Simulation summary

Q: What does RPBE give for PtNiSi (Pm)?
A: The volume is 13 Å³ per atom.